DFT results

When Mo₄Al (space group I4/m) is calculated with r2SCAN+SOC, the density of states within about 0.2 eV of the Fermi energy is 0.533 states/eV per atom.

We ran SCAN+rVV10 on Sc₂ZrGaO (space group P4/mmm) and found that its density of states within about 0.2 eV of the Fermi energy is 0.665 states/eV per atom.